First-principles data

We ran r2SCAN on In2Hf in No. 63 and found that its mean Bader basin volume (Hf) is 18.3 Å³ and its mean Bader basin volume (In) is 24.2 Å³.
When InMgSc2 in No. 47 is calculated with r2SCAN, the plasma frequency is 3.65 eV, the rms Fermi velocity is 4.00 ×10⁵ m/s, the resistivity times mean free path is 16.4 ×10⁻¹⁶ Ω m², the lowest plasma frequency is 2.83 eV, the highest plasma frequency is 4.19 eV and the resistivity times mean free path along best axis is 12.8 ×10⁻¹⁶ Ω m².
We ran r²SCAN+rVV10 on C16H10Cu3N7S3 in No. 1 and found that its mean electron mass is 14.00 m_e.
When Y4N2Te2Se in No. 12 is calculated with r2SCAN, the field gradient Vzz (N) is -1.51 ×10²¹ V/m², the field gradient's asymmetry (N) is 0.18, the quadrupole coupling size (N) is 0.748 MHz, the highest NQR line (N) is 0.594 MHz, the field gradient Vzz (Te) is 1.84 ×10²¹ V/m² and the field gradient's asymmetry (Te) is 0.18.
When SnMn2O4 in No. 55 is calculated with r²SCAN+U, the electrons per atom (filled shells, Mn 3d) is 5.2, the band centre from the valence band top (filled shells, Mn 3d) is -3.05 eV, the electrons per atom (filled shells, Sn 5s) is 0.6, the band centre from the valence band top (filled shells, Sn 5s) is -7.83 eV, the electrons per atom (filled shells, Sn 5p) is 0.9 and the band centre from the valence band top (filled shells, Sn 5p) is -5.47 eV.
When Mg(SH)I in P63mc is calculated with r²SCAN+rVV10, the energy above hull is 20 meV/atom, the cohesive energy is 3.11 eV/atom, the density is 3.37 g/cm³ and the formation energy with spin-orbit coupling is -0.936 eV/atom.
We ran r2SCAN on Sc3PdAuIn3 in P-6 and found that its electrons per atom (filled shells, In 5s) is 1.2, its band centre from the Fermi level (filled shells, In 5s) is -5.82 eV, its electrons per atom (filled shells, In 5p) is 2.4 and its band centre from the Fermi level (filled shells, In 5p) is -2.72 eV.
We ran HSE06 on CuSrH3 in No. 36 and found that its calculated band gap is 2.01 eV.
We ran r2SCAN on MnMoTaTi in No. 99 and found that its log moment slope with log volume is 1.70 and its hydrostatic bulk modulus is 137 GPa.
When TaRuZn in Cmcm is calculated with r2SCAN, the volume is 15.4 Å³/atom.
We ran r²SCAN+U+rVV10 on C2H6FeO6 in No. 14 and found that its elastic constant (C46) is -2.1 GPa.
We ran r2SCAN on Au4GaGe in P4/mmm and found that its electrons per atom (filled shells, Au 5d) is 9.6, its band centre from the Fermi level (filled shells, Au 5d) is -4.75 eV, its electrons per atom (filled shells, Ga 4s) is 1.3, its band centre from the Fermi level (filled shells, Ga 4s) is -7.38 eV, its electrons per atom (filled shells, Ga 4p) is 2.5 and its band centre from the Fermi level (filled shells, Ga 4p) is -4.04 eV.